{"compound": "Co2PtSi2", "system": "thin (100)-oriented layer, about 13 Å thick (on the ordered crystal's own axes), with Ru for the outermost Co", "method": "HSE06", "calculated Eg [eV]": 0.00}
{"compound": "Sr3CaAu2O4Cl2", "space_group": "Pm", "method": "HSE06", "calculated Eg [eV]": 3.96}
{"compound": "ZrRuAl", "space_group": "Cmcm", "system": "(100) surface, 4.1 Å film", "method": "HSE06", "calculated Eg [eV]": 0.00}
{"compound": "(1 0 0)-oriented BaPtGa surface", "space_group": "P4/nmm", "system": "11.6 Å film", "method": "HSE12s", "calculated Eg [eV]": 0.00}
{"compound": "Pt5Pd", "space_group": "P4/mmm", "system": "(110) surface, 3.9 Å film", "method": "PBEsol+DMFT", "calculated Eg [eV]": 0.00}
{"compound": "(11-20)-oriented UBi2O6 surface", "space_group": "P-3m1", "system": "3.9 Å film", "method": "HSEsol", "calculated Eg [eV]": 3.84}
{"compound": "Sr3CaZn2", "system": "thin (110)-oriented layer, about 8 Å thick, with Cd for the outermost Ca", "method": "PBEsol", "calculated Eg [eV]": 0.00}
{"compound": "In2PSb", "space_group": "I-42d", "method": "HSE06", "calculated Eg [eV]": 0.70}